Calculations on Ge2Sb2Se5 (010) (space group Cm, #8) (11.2 Å film) with DFT-r2SCAN (remark: doubtful: it includes the strain energy of another functional's geometry) yield an E_surf of 0.10 J/m².
With rVV10, we obtain for Sb substituting for Te (site 5 of 7) in W2Mo2SeTe7 (space group Pm) (1 in 14) an energy of substitution of 0.74 eV.
As measured, SnSe2 (P-3m1) has an electron affinity of 5.18 eV (n-type). With r2SCAN+D3(BJ), we obtain for a sheet of 1T-SnSe2 (space group P-3m1) (3 layers) a CBM depth below vacuum of 5.28 eV.
Calculations on TiHfGeSi3 (100) (space group C2, #5) (6.5 Å film) with DFT-PBEsol yield an average DOS within approximately ±0.2 eV of the Fermi level of 0.576 states/eV per atom.
Calculations on NbNO (100) (space group I41md, #109) (5.9 Å film) with DFT-PBE (remark: doubtful: it includes the strain energy of another functional's geometry) yield an E_surf of 0.73 J/m².
With SevenNet-0 (machine-learned potential), we obtain for MgGaInO4 (space group R3m, #160) a cell volume per atom of 12.0 Å^3/atom.
Calculations on Cd3Se2S (010) (space group Cmc21, #36) (11.0 Å film) with HSE06@PBE yield an ionization potential (IP) of 6.35 eV.
With DFT-PBE, we obtain for a Ti_Nb center in anti-NiAs-type NbN (5.56% Ti) an average DOS within approximately ±0.4 eV of the Fermi level of 0.245 states/eV per atom.
With DFT-PBEsol, we obtain for Mn2BaSb2 (101) (space group I4/mmm, #139) (8.4 Å film) (remark: not the ground state) a spin polarization near EF of -0.23 % and a maximum local spin moment of 2.527 μB.
With DFT-PBE, we obtain for InP (space group I-4m2, #119) (under -1.5% of biaxial strain in the (001) plane) a lattice parameter a of 4.147 Å and a unit-cell edge length c of 6.033 Å.
Calculations on a Ge_P center in a sheet of P (1 in 32) with DFT-HSE06 yield a CBM depth below vacuum of 4.97 eV.
With PET-OMAD-S+D3(BJ) (machine-learned potential), we obtain for In4Ga4As7P (space group Pm) a VRH shear modulus G of 30.04 GPa, a Young's modulus E in the Hill approximation of 77.97 GPa, a maximum zone-centre phonon frequency ω_max of the modelled cell of 341.3 cm-1, an InGaAs2–InGaP2 mixing energy (Amm2 endmembers as reference) of 2.053 meV per atom, a Hill-averaged Poisson ratio of 0.298 and a Vickers hardness predicted by an empirical model of 4.537 GPa.